Computed values

Ag₃In₈Ga in P422, (110) surface plane
functional: PBEsol
surface formation energy: 0.57 J/m2

Mg₅Ag₂Sb₄ in P4̄2m, (111) surface plane
functional: r2SCAN
surface formation energy: 0.42 J/m2

hexagonal ReB₂ in P6₃/mmc, (202̄1) surface plane
functional: r2SCAN
surface formation energy: 3.71 J/m2

Li₅Ni₄GaTi₂O₁₂ in C2, (021) surface plane
functional: r2SCAN
surface formation energy: 1.28 J/m2

Ti2ReSi in Ama2, (101) surface
functional: PBEsol
surface formation energy: 2.30 J/m2

Cs₂RbHf₃Ge₃SbO₁₆ in Pc, (010) surface plane
functional: r2SCAN
remark: perhaps lowered by a distortion
surface formation energy: 1.11 J/m2

CuSiP in R3m, (011̄8) surface plane
functional: r2SCAN
remark: may be polar
surface formation energy: 0.67 J/m2

BPH₄ in Pmn2₁, (031) surface plane
functional: r²SCAN+rVV10
surface formation energy: 0.13 J/m2